First-principles data

Task: estimate the r²SCAN+rVV10 result for the reaction Sn(acac)3* + F* + Sn(acac)2(g) → Sn(acac)4* + SnF(acac)(g) at a top Sn atom (originally bonded to 5 O and 1 F) on fluorinated rutile SnO2(110), with 9.3 F per nm² (1.29 nm² cell) (remark: not checked against measurements; a state may be metastable; crowded by its periodic images; sensitive to the slab's thickness).
Answer: reaction energy of the ligand's uptake 1.16 eV